First-principles data

Measurements on BaTiO3 (R3m) find a static permittivity of 500 (trigonal perovskite, 173 to 203 K, approximate, below 100 MHz). When rhombohedral BaTiO3 (R3m) is calculated with r²SCAN, the static relative permittivity is 38.8.
We ran r2SCAN+D4 on alpha-tellurium monoiodide and found that its principal EFG component V$_{zz}$ at I is 104.54 10²¹ V/m², its EFG asymmetry parameter η at I is 0.04 and its ¹²⁷I NQR frequency ν$_2$ (±3/2 ↔ ±5/2) is 521.5 MHz.
When Ca3InS4 (I4/mmm) is calculated with r2SCAN+rVV10, the volume is 22.8 A^3/atom.
We ran r²SCAN on scandium aluminate (R3c) and found that its ΔH$_f$ is -3.53 eV/atom.
When Al2 Ga3 Sc1 (P-3m1) is calculated with r²SCAN, the width of the photon-energy range with indefinite permittivity is 0.00 eV, the C* is 1, the CIE 1976 lightness (L*) is 90, the a* value is -1, the b* color value (+ yellow, − blue) is 1 and the plasma energy (minimum over polarisation directions) is 4.12 eV.
We ran r²SCAN on Fe2 La1 P2 (I4/mmm) and found that its ΔH$_f$ is -0.92 eV/atom.
Measurements on BN (hexagonal, P63/mmc) find a formation enthalpy of -60.7 kcal/mol (298 K, combustion calorimetry). When boron nitride (R3m) is calculated with GGA-PBE, the ΔH$_f$ is -1.25 eV/atom.
We ran r2SCAN+rVV10 on benitoite-type BaTiSi$_3$O$_9$ and found that its ΔH$_f$ is -3.24 eV/atom.
We ran r2SCAN with independent particles and G0W0's gap, at 589 nm on double perovskite Ba$_2$MgMoO$_6$ (gap: G0W0, wavelength: 589, thickness: 500) and found that its refractive index at 589 nm (for photon energies below the direct gap) is 2.23 and its birefringence at 589 nm (if below the direct band gap) is 0.000.
We ran r2SCAN, from the optical spectrum on Ta2NbAlB8 (P6/mmm) and found that its conduction-electron plasma energy is 5.95 eV.
When Cl2 F3 Rb2 Sb1 (Cmc2$_1$) is calculated with r²SCAN, the ΔH$_f$ is -2.38 eV/atom.
When magnesium nickel hydride (P-42$_1$c) is calculated with r2SCAN, without spin-orbit coupling, averaged at 300 K, the mean hole effective mass m$_h$* is 0.96 m_e.
We ran r2SCAN+rVV10 on zinc selenocyanate (I-4) and found that its net magnetization is 0.00 Bohr magnetons per atom.
When Sr2SnGeO6 (I4/m) is calculated with r²SCAN, the electron effective mass m* is 0.29 m_e.
We ran PBEsol, harmonic on CaSn3 (Pm-3m) and found that its PBEsol frequency of the lowest zone-center optical mode (imaginary given as negative) is 28 cm⁻¹, its ω$_{max}$(Γ) (PBEsol, no NAC) is 184 cm⁻¹, its lowest phonon frequency at cell-doubling q-points (PBEsol, negative if imaginary) is 43 cm⁻¹, its most negative phonon frequency (PBEsol, 0 if no imaginary modes) is 0 cm⁻¹, its maximum phonon frequency (PBEsol) is 187 cm⁻¹ and its centroid of the PBEsol phonon density of states is 100 cm⁻¹.
When K2 O6 Se1 Sn1 (Fm-3m) (temperature: 300) is calculated with PET-OMat, anharmonic (SCPH), static frequency at 300 K, on a structure that the potential relaxed and DFT didn't, the static frequency of the lowest Γ-point optical phonon at 300 K from SCPH with a machine-learned potential is 78 cm⁻¹.